Calculated properties

Calculations on electrons in the conduction band of CaCuScSeS₂ (space group #63) with r2SCAN+SOC (remark: The undoped crystal's own electrons and holes change the coefficient by 10 μV/K or more up to 10¹⁸ per cm³ at 900 K, and the second set's often at heavier doping and lower temperature too. Those values hang on the gap, and on giving electrons and holes the same relaxation time. r2SCAN usually makes a gap too narrow. HSE06 gives these bands a gap of 1.64 eV) yield a S at carrier concentration 1e+18 cm⁻³ and T = 600 K of -619 μV/K, a S at carrier concentration 1e+19 cm⁻³ and T = 600 K of -422 μV/K, a S at carrier concentration 1e+20 cm⁻³ and T = 600 K of -231 μV/K and a S at carrier concentration 1e+21 cm⁻³ and T = 600 K of -83 μV/K.
Calculations on mobile holes (h⁺) in WO(P₂O₇) (space group #62) with r2SCAN+SOC (remark: The holes are so heavy that they may hop rather than move in bands, which the calculation assumes) yield a S at carrier concentration 1e+18 cm⁻³ and T = 600 K of 764 μV/K, a S at carrier concentration 1e+19 cm⁻³ and T = 600 K of 565 μV/K, a S at carrier concentration 1e+20 cm⁻³ and T = 600 K of 367 μV/K and a S at carrier concentration 1e+21 cm⁻³ and T = 600 K of 170 μV/K.
Calculations on electrons in Ag2HgSiS4 (space group Pmn21) with r2SCAN+SOC yield a S at carrier concentration 1e+18 cm⁻³ and T = 600 K of -388 μV/K, a S at carrier concentration 1e+19 cm⁻³ and T = 600 K of -201 μV/K and a S at carrier concentration 1e+20 cm⁻³ and T = 600 K of -70 μV/K.
Calculations on electrons in the conduction band of Ag₂SnGeS₄ (space group #31) with HSE06+SOC yield a S at carrier concentration 1e+18 cm⁻³ and T = 600 K of -669 μV/K, a S at carrier concentration 1e+19 cm⁻³ and T = 600 K of -472 μV/K, a S at carrier concentration 1e+20 cm⁻³ and T = 600 K of -285 μV/K and a S at carrier concentration 1e+21 cm⁻³ and T = 600 K of -133 μV/K.
With r2SCAN+SOC, we obtain for electrons in PdSeO3 (space group P21/m) (remark: The undoped crystal's own electrons and holes change the coefficient by 10 μV/K or more up to 10¹⁸ per cm³ at 900 K, and the second set's often at heavier doping and lower temperature too. Those values hang on the gap, and on giving electrons and holes the same relaxation time. r2SCAN usually makes a gap too narrow. HSE06 gives these bands a gap of 2.80 eV) a S at carrier concentration 1e+18 cm⁻³ and T = 600 K of -759 μV/K, a S at carrier concentration 1e+19 cm⁻³ and T = 600 K of -561 μV/K, a S at carrier concentration 1e+20 cm⁻³ and T = 600 K of -365 μV/K and a S at carrier concentration 1e+21 cm⁻³ and T = 600 K of -181 μV/K.
With r2SCAN+SOC, we obtain for electrons in the conduction band of BaAgP (space group #194) (remark: The undoped crystal's own electrons and holes change the coefficient by 10 μV/K or more up to 10¹⁹ per cm³ at 600 K and up to 10²⁰ at 900 K, and the second set's often at heavier doping and lower temperature too. Those values, of which some even have their sign reversed, hang on the gap, and on giving electrons and holes the same relaxation time. r2SCAN usually makes a gap too narrow. HSE06 gives these bands a gap of 0.74 eV) a S at carrier concentration 1e+18 cm⁻³ and T = 600 K of -78 μV/K, a S at carrier concentration 1e+19 cm⁻³ and T = 600 K of -410 μV/K, a S at carrier concentration 1e+20 cm⁻³ and T = 600 K of -247 μV/K and a S at carrier concentration 1e+21 cm⁻³ and T = 600 K of -114 μV/K.
Calculations on mobile holes (h⁺) in wurtzite-stannite Cu₂ZnGeS₄ (space group #31) with HSE06+SOC yield a S at carrier concentration 1e+18 cm⁻³ and T = 600 K of 599 μV/K, a S at carrier concentration 1e+19 cm⁻³ and T = 600 K of 402 μV/K, a S at carrier concentration 1e+20 cm⁻³ and T = 600 K of 220 μV/K and a S at carrier concentration 1e+21 cm⁻³ and T = 600 K of 104 μV/K.
With r2SCAN+SOC, we obtain for mobile holes (h⁺) in SrIrP (space group #198) (remark: The undoped crystal's own electrons and holes change the coefficient by 10 μV/K or more up to 10²¹ per cm³ at 300 K, up to 10²¹ at 600 K and up to 10²¹ at 900 K, and the second set's often at heavier doping and lower temperature too. Those values hang on the overlap, and on giving electrons and holes the same relaxation time. r2SCAN can close a real gap. HSE06 gives these bands no gap) a S at carrier concentration 1e+18 cm⁻³ and T = 600 K of 6 μV/K, a S at carrier concentration 1e+19 cm⁻³ and T = 600 K of 6 μV/K, a S at carrier concentration 1e+20 cm⁻³ and T = 600 K of 6 μV/K and a S at carrier concentration 1e+21 cm⁻³ and T = 600 K of 7 μV/K.
Calculations on electrons in the conduction band of BaCaMgP₂ (space group #36) with HSE06+SOC yield a S at carrier concentration 1e+18 cm⁻³ and T = 600 K of -490 μV/K, a S at carrier concentration 1e+19 cm⁻³ and T = 600 K of -295 μV/K, a S at carrier concentration 1e+20 cm⁻³ and T = 600 K of -128 μV/K and a S at carrier concentration 1e+21 cm⁻³ and T = 600 K of -59 μV/K.
With HSE06+SOC, we obtain for mobile holes (h⁺) in Rb₄Mg₃H₁₀ (space group #64) a S at carrier concentration 1e+18 cm⁻³ and T = 600 K of 715 μV/K, a S at carrier concentration 1e+19 cm⁻³ and T = 600 K of 517 μV/K, a S at carrier concentration 1e+20 cm⁻³ and T = 600 K of 320 μV/K and a S at carrier concentration 1e+21 cm⁻³ and T = 600 K of 136 μV/K.
With r2SCAN+SOC, we obtain for mobile holes (h⁺) in NbOI₂ (space group #5) (remark: The undoped crystal's own electrons and holes change the coefficient by 10 μV/K or more up to 10¹⁹ per cm³ at 900 K, and the second set's often at heavier doping and lower temperature too. Those values, of which some even have their sign reversed, hang on the gap, and on giving electrons and holes the same relaxation time. r2SCAN usually makes a gap too narrow. HSE06 gives these bands a gap of 1.61 eV) a S at carrier concentration 1e+18 cm⁻³ and T = 600 K of 738 μV/K, a S at carrier concentration 1e+19 cm⁻³ and T = 600 K of 542 μV/K, a S at carrier concentration 1e+20 cm⁻³ and T = 600 K of 344 μV/K and a S at carrier concentration 1e+21 cm⁻³ and T = 600 K of 150 μV/K.
Calculations on holes in Ruddlesden-Popper Ba2PbO4 (space group I4/mmm) with r2SCAN+SOC yield a S at carrier concentration 1e+18 cm⁻³ and T = 600 K of 814 μV/K, a S at carrier concentration 1e+19 cm⁻³ and T = 600 K of 615 μV/K, a S at carrier concentration 1e+20 cm⁻³ and T = 600 K of 417 μV/K and a S at carrier concentration 1e+21 cm⁻³ and T = 600 K of 219 μV/K.